Computed values

Calculations on TiTa2NbCo8 [#160] (+1.6% [0001] uniaxial strain) with DFT (PBE) yield a calculated band gap of 0.00 eV.
With DFT (PBE), we obtain for KNbO3 [Amm2] (-1% uniaxial strain along [100]) a lowest Γ-point phonon frequency excluding acoustic modes (imaginary reported as negative) of 149.6 1/cm and an average ε∞ of 5.019. Experiment gives unstrained KNbO3 (Amm2) an electronic permittivity of 4.5 (single crystal, at 1060 nm, square of refractive index at 1.06 um).
With DFT (PBEsol), we obtain for Cu5NiSn2 [#38] (at 2.5 GPa) a density of states at the Fermi level of 0.379 states/eV per atom.
Calculations on Sr2TiNbO6 [P4/mmm] (-1.2% biaxial strain in the (110) plane) with DFT (PBEsol) yield an atomic volume of 12.2 Å3/atom.
With EAM (force field), we obtain for CoNiAl3 [#160] a bulk modulus K of 124 GPa.
Calculations on Hf3Zr3CN5 [#8] with PET-MAD-S 1.6 (machine-learned potential) yield an atomic volume of 11.9 Å3/atom.
With DFT (PBE), we obtain for GdMn2Sb2 [#164] a density of states at the Fermi level of 1.730 states/eV per atom, a spin polarization near EF of -75.25 % and a largest single-site spin moment (m_max) of 6.797 Bohr magnetons.
Calculations on ordered WS1.5Se0.5 [#156] with optB88-vdW yield a calculated band gap of 0.89 eV.